Simulation summary

Within transition-state theory on r2SCAN+rVV10, the reaction W-O + HBr → W-Br + H-O of one molecule with one W-O bond in a-WO3 (at one 1.69 Å bond picked as typical, with the attacked W bonded to 5 O, and the leaving O to 1 W) (remark: not checked against measurements; a learned potential made the glass; its cells are open ones, with large voids; the attacked bond doesn't fully break; no tunnelling or back reaction) is found to have a log10 of the prefactor in s⁻¹ (including the zero-point term, 25 °C) of 11.3, a log10 of the prefactor in s⁻¹ (including the zero-point term, 400 °C) of 11.4 and a log10 of the prefactor in s⁻¹ (including the zero-point term, 900 °C) of 11.4. A Ga atom (bonded to 4 O; 2.37 Å from the defect) at interstitial H (charge +1; as a hydroxyl; nearest metals Ga at 2.4 Å, Zn at 2.6 Å, Ga at 3.2 Å, Zn at 3.4 Å and Zn at 3.6 Å) in amorphous gallium zinc oxide with an atomic Ga:Zn ratio of 1:1 was studied in r²SCAN (remark: such values missed their lab check; a learned potential made the glass; includes a lasting rearrangement of the glass), where its quadrupole coupling C_Q of ⁷¹Ga equals 16.5 MHz and its field-gradient asymmetry η equals 0.39.